DFT results

Formula & Symmetry & Case & Method & Remark & Result \\
\hline
GaAlTi6C2 & No. 225 & - & r²SCAN+rVV10 & - & density of states N(E) averaged over approximately EF ± 0.4 eV 0.639 states/eV per atom \\
Ru2Mo3Cr & No. 166 & ε_biax = -1.2% in the (11-20) plane & r2SCAN & without LO-TO splitting & ω_max(Γ) 396 cm⁻¹ \\
Ag5YBa2S6 & No. 12 & - & r2SCAN & - & formation energy per atom -1.3 eV per atom \\
AuTaTi2 & No. 40 & in the Ti2VAu lattice & r2SCAN & doubtful: the average over energy may be far from the value at the Fermi level itself, and can even change the other way & density of states N(E) averaged over approximately EF ± 0.2 eV 0.604 states/eV per atom \\